Simulation summary

## MnFe<sub>4</sub>Ni<sub>15</sub> [P4/mmm, #123]
PET-OMat-S (machine-learned potential) results
elastic modulus C<sub>44</sub>: 133.8 GPa
ν (Hill average): 0.260

## RbK2OsO4 [I-4m2, No. 119]
MACE-MPA-0+D3(BJ) (machine-learned potential) results
elastic modulus C<sub>44</sub>: 15.08 GPa
ν (Hill average): 0.302
longitudinal sound velocity v<sub>l</sub> (polycrystalline): 3.812 km/s
transverse elastic wave velocity in the polycrystal: 2.031 km/s
Debye temperature derived from elastic moduli: 257.2 K

## MnCo3Ni3 [P63/m]
MEAM (force field) results
elastic modulus C<sub>44</sub>: 75.26 GPa
frequency of the highest optical mode at Γ in the computed cell: 294.4 cm-1
ν (Hill average): 0.310
longitudinal sound velocity v<sub>l</sub> (polycrystalline): 5.936 km/s
transverse elastic wave velocity in the polycrystal: 3.113 km/s
Debye temperature derived from elastic moduli: 463.4 K

## TiNbMo<sub>2</sub>N<sub>4</sub> [P-6m2, #187]
MACE-MPA-0 (machine-learned potential) results
elastic modulus C<sub>44</sub>: 124.9 GPa
ν (Hill average): 0.302
longitudinal sound velocity v<sub>l</sub> (polycrystalline): 8.515 km/s
transverse elastic wave velocity in the polycrystal: 4.534 km/s
Debye temperature derived from elastic moduli: 695.0 K